First-principles data

crystal & case & functional & remark & result \\
\hline
one In atom on suspended monolayer 1H-MoS2 where the two S atoms of one column are both exchanged for O & TS for passing through the sheet & r2SCAN+rVV10 & - & atom–sheet distance, measured from the sheet's mid-plane 0.00 Å; In Bader charge 0.97 e; local magnetic moment on the In atom from Hirshfeld partitioning 0.04 μ_B; N↑ − N↓ 1 μ_B; minimum In–O distance 2.08 Å; minimum In–Mo distance 2.43 Å \\
one Sr atom on an unsupported 1H-MoS2 monolayer in which a single Mo is replaced with Re & adsorbed state, relaxed & r2SCAN+rVV10 & this method missed its lab check & atom–sheet distance, measured from the sheet's mid-plane 3.52 Å \\
lone Na atom on free-standing graphene with a single C vacancy, strained by +4% biaxially & adsorbed state, relaxed & r2SCAN+rVV10 & this method missed its lab check & atom–sheet distance, measured from the sheet's mid-plane 1.92 Å \\
one Pb atom on free-standing monolayer 1H-MoSe2 with one Mo vacancy & at the transition state for passing through & r2SCAN+rVV10 & - & atom–sheet distance, measured from the sheet's mid-plane 1.76 Å; Pb Bader charge 0.90 e; local magnetic moment on the Pb atom from Hirshfeld partitioning 0.05 μ_B; N↑ − N↓ 2 μ_B; minimum Pb–Se distance 2.59 Å; ΔE_def(sheet) 1.82 eV \\
one Li atom on free-standing monolayer h-BN with a single B vacancy, at 4% biaxial tension & at the transition state for passing through & r2SCAN+rVV10 & - & atom–sheet distance, measured from the sheet's mid-plane 0.00 Å; Li Bader charge 0.87 e; local magnetic moment on the Li atom from Hirshfeld partitioning 0.07 μ_B; N↑ − N↓ 2 μ_B; minimum Li–N distance 1.81 Å; ΔE_def(sheet) 0.13 eV \\
one V atom on free-standing monolayer 1T-SnS2 with two S vacancies, one in each face and as close as they can be & at its deepest site & r2SCAN+rVV10 & a lower state that displaces an atom of the sheet isn't counted & atom–sheet distance, measured from the sheet's mid-plane 1.20 Å; V Bader charge 1.17 e; minimum V–Sn distance 2.60 Å \\
one V atom on free-standing monolayer 1H-MoTe2 with two Te vacancies, one in each face and as close as they can be & where it lands & r2SCAN+rVV10 & this method missed its lab check & atom–sheet distance, measured from the sheet's mid-plane 1.52 Å \\
one Cl atom on suspended 1H-MoS2 monolayer with a closest-spaced top–bottom pair of S vacancies & at the saddle point for passage through the sheet & r2SCAN+rVV10 & bonds of the sheet break open & distance along the surface normal from the sheet mid-plane 0.00 Å; Bader charge q on the Cl atom -0.68 e; magnetic moment on Cl within the projector augmented-wave sphere 0.01 μ_B; closest Cl···Mo contact distance between guest and sheet 2.22 Å; maximum displacement of the membrane atoms 0.64 Å; energy cost of deforming the sheet 3.77 eV \\
one He atom on free-standing graphene with a divacancy rebuilt as three pentagons and three heptagons & in its physisorption well & r2SCAN+rVV10 & - & distance along the surface normal from the sheet mid-plane 3.00 Å; in-plane distance from the defect centre 1.89 Å; Bader charge q on the He atom 0.00 e; closest He···C contact distance between guest and sheet 3.37 Å; maximum displacement of the membrane atoms 0.00 Å; total m_spin 0.00 μ_B \\